{"formula": "Sc3B4Cl", "sg": "P-6m2", "case": "compare: mixture", "xc": "BEEF-vdW", "DFT formation energy E_form (BEEF-vdW) [eV atom⁻¹]": -1.008, "BEEF-vdW ensemble standard deviation of the formation energy [eV atom⁻¹]": 0.075, "ensemble uncertainty of the reaction energy for formation from the competing phases [meV per atom]": 29, "fraction of the ensemble in which it is lower in energy than the mixture of competing phases [%]": 11}
{"formula": "PbCu16In8B7Se31Cl", "sg": "P1", "case": "compare: mixture", "xc": "BEEF-vdW", "DFT formation energy E_form (BEEF-vdW) [eV atom⁻¹]": -0.249, "BEEF-vdW ensemble standard deviation of the formation energy [eV atom⁻¹]": 0.061, "ensemble uncertainty of the reaction energy for formation from the competing phases [meV per atom]": 10, "fraction of the ensemble in which it is lower in energy than the mixture of competing phases [%]": 0.00}
{"formula": "NiRh3", "sg": "Pm-3m", "case": "compare: elements", "xc": "BEEF-vdW", "DFT formation energy E_form (BEEF-vdW) [eV atom⁻¹]": 0.032, "BEEF-vdW ensemble standard deviation of the formation energy [eV atom⁻¹]": 0.016}
{"formula": "CsLi2Zn10Al3", "sg": "P-62m", "case": "compare: mixture", "xc": "BEEF-vdW", "remark": "relaxed again to a volume 9% larger than its try's", "DFT formation energy E_form (BEEF-vdW) [eV atom⁻¹]": -0.067, "BEEF-vdW ensemble standard deviation of the formation energy [eV atom⁻¹]": 0.044, "ensemble uncertainty of the reaction energy for formation from the competing phases [meV per atom]": 27, "fraction of the ensemble in which it is lower in energy than the mixture of competing phases [%]": 43}